mBJ predicts that MgCdGeSiO6 (R3, rhombohedral) has a conduction-band effective mass of 0.39 m0.

PET-MAD-S 1.6 (machine-learned potential) predicts that rutile SnO2 (P42/mnm) has a lowest optical phonon frequency at Γ (imaginary shown as negative) of 116.0 1/cm.